DFT results

AlIr7 in Fm-3m, #225 by r2SCAN -> density of states within about 0.4 eV of the Fermi energy 0.746 states/eV per atom
NiCoTi2Ge2 in Pmc2_1, #26 by HSE06 -> density of states within about 0.4 eV of the Fermi energy 0.440 states/eV per atom
ordered LaPt2Ga1.5Al0.5 in P-4m2, #115 by HSE06 -> density of states within about 0.4 eV of the Fermi energy 0.567 states/eV per atom
Al3Ag2 in P-3m1, #164 by r2SCAN -> density of states within about 0.4 eV of the Fermi energy 0.280 states/eV per atom
Al3Ti10Sb3 in P-62m, #189, neutral Ar in an interstitial position, 32-atom cell by r2SCAN+SOC -> density of states within about 0.4 eV of the Fermi energy 0.705 states/eV per atom
NiAs-type aluminum phosphide in P6_3/mmc, #194 by PBEsol -> density of states within about 0.4 eV of the Fermi energy 0.198 states/eV per atom
ordered Hf0.8Zr0.2Se1.6Te0.4 in P3m1, #156 by r2SCAN+D3(BJ)-ATM -> density of states within about 0.4 eV of the Fermi energy 0.171 states/eV per atom
Cu3Au-type Ir3V, Mg incorporated on the vanadium sublattice, 12.5% Mg by HSE06 -> density of states within about 0.4 eV of the Fermi energy 0.372 states/eV per atom
Zn2Ni6C in P4/mmm, #123, P incorporated on the C sublattice, 1 in 4 by BEEF-vdW -> density of states within about 0.4 eV of the Fermi energy 0.663 states/eV per atom
Ga4Au3IrLa2 in P-4m2, #115, neutral antisite Au on the Ga sublattice (site 2 of 3), 30-atom cell by PBEsol -> density of states within about 0.4 eV of the Fermi energy 0.582 states/eV per atom
Nb3Ta2HfN6 in P-6m2, #187 by BLYP -> density of states within about 0.4 eV of the Fermi energy 0.227 states/eV per atom
L10 IrNb, Rh incorporated on the Nb sublattice, 6.25% Rh by HSE06 -> density of states within about 0.4 eV of the Fermi energy 0.529 states/eV per atom
Nb3TaHf3C7 in Cm, #8, neutral Nb vacancy defect (site 3 of 3), 42-atom cell by r2SCAN+D3(BJ)+SOC -> density of states within about 0.4 eV of the Fermi energy 0.281 states/eV per atom
Mo2C in P-31m, Pb substituting for Mo, 1 in 18 by r2SCAN+rVV10 -> density of states within about 0.4 eV of the Fermi energy 0.567 states/eV per atom
ZnWNb14 in P4/mmm, #123, neutral Nb vacancy defect (site 3 of 5), 32-atom cell by PBEsol -> density of states within about 0.4 eV of the Fermi energy 1.027 states/eV per atom
ZnY8Te4Se3 in R-3m, #166, neutral native Te interstitial, 32-atom cell by HSE06 -> density of states within about 0.4 eV of the Fermi energy 0.386 states/eV per atom
CuMn4O8 in C2/m, #12 by r2SCAN -> density of states within about 0.4 eV of the Fermi energy 0.456 states/eV per atom, spin polarization P close to the Fermi level 25.14 %, maximum local spin moment 3.196 Bohr magnetons
WNb2CN2 in P-6m2, #187, P incorporated on the N sublattice, 1 in 8 by r2SCAN-L -> density of states within about 0.4 eV of the Fermi energy 0.244 states/eV per atom
blue gold (In2Au) by HSE06 -> density of states within about 0.4 eV of the Fermi energy 0.302 states/eV per atom
RuIr3 in C2/m, In substituting for Ir (site 3 of 3), 1 in 24 by LDA -> density of states within about 0.4 eV of the Fermi energy 0.916 states/eV per atom
cubic perovskite BaNbO3 in Pm-3m by r2SCAN+SOC -> density of states within about 0.4 eV of the Fermi energy 0.254 states/eV per atom
CuNiRu2 in P4/mmm, #123, neutral antisite Ru on the Cu sublattice, 36-atom cell by HSE12s -> density of states within about 0.4 eV of the Fermi energy 0.806 states/eV per atom
A15 trimolybdenum silicide in Pm-3n, #223, Sn incorporated on the Si sublattice, 1 in 8 by SCAN+rVV10 -> density of states within about 0.4 eV of the Fermi energy 0.468 states/eV per atom
Pt2MgSrSi2 in P-3m1, #164 by r2SCAN+SOC -> density of states within about 0.4 eV of the Fermi energy 0.365 states/eV per atom